DFT results

MnCo2Pt8 [C2/m] | PBEsol | minimum first-shell distance around Mn 2.698 angstrom | largest Mn–ligand distance in the first coordination shell 2.752 angstrom